Computed values

KLaTi2O6 (space group Pmm2), on the lattice of KLaHf2O6 | DFT (r2SCAN) | avg. NN distance rNN 2.076 Å | average Ti-site bond length (6 nearest neighbors) 2.075 Å
orthorhombic ordered PbS0.5Se0.5 (space group Pmn21), on the lattice of Sn2SSe | rev-vdW-DF2 | avg. NN distance rNN 2.847 Å | average Pb-site bond length (3 nearest neighbors) 2.923 Å